Calculated properties

Na2AuH5 (space group I4mm) / PBEsol+SOC / hole mass (harmonic mean over directions) 0.573 m_e
Zn4Si3GeN8 (space group P1) / r2SCAN (remark: doubtful) / hole mass (harmonic mean over directions) 1.706 m_e